Computed values

Formula & Symmetry & Theory & DOS within ~0.4 eV of EF [states/eV per atom] \\
\hline
Co3Si & P6_3/mmc, hexagonal & LDA & 1.377 \\